formula, symmetry, system, method, remark, result
(001) Ta2WGe3Si3 surface, C2, 19.8 Å thick layer, optB88-vdW, doubtful: it includes the strain energy of another functional's geometry, E_surf 1.78 J/m^2
alpha-Co, P63/mmc, "substitutional Zr, 1 of 36 replaced", DFT-PBEsol, doubtful, net spin magnetic moment per cell 53.3 μB
(10-10) Be3N2 surface, P63/mmc, 4.9 Å thick layer, N12-SX, -, electron affinity 1.61 eV
Ni6AgS8, R-3, "neutral S interstitial, 30-atom cell", DFT (r2SCAN), -, "near-Fermi-level density of states (DOS, window half-width ≈ 0.4 eV) 0.517 states/eV per atom"
Ba2MoCrO6, Fm-3m, "Nb substituting for Mo, 1 of 4 replaced", WC, -, "near-Fermi-level density of states (DOS, window half-width ≈ 0.4 eV) 0.217 states/eV per atom; DOS spin polarization near E_F -76.11 %; net spin magnetic moment per cell 9 μB; maximum local spin moment 2.435 μB"
(100) RhPt5 surface, Cmmm, 9.7 Å thick layer, HSE12, -, "near-Fermi-level density of states (DOS, window half-width ≈ 0.2 eV) 0.887 states/eV per atom"
YbAg2Si2, I4/mmm, -, DFT (r2SCAN), "doubtful: the average over energy may be far from the value at the Fermi level itself, and can even change the other way", "near-Fermi-level density of states (DOS, window half-width ≈ 0.4 eV) 2.320 states/eV per atom"
(100) Mo3IrPt2 surface, P2/m, 9.7 Å thick layer, hybrid DFT (HSE06), doubtful: it includes the strain energy of another functional's geometry, E_surf 2.73 J/m^2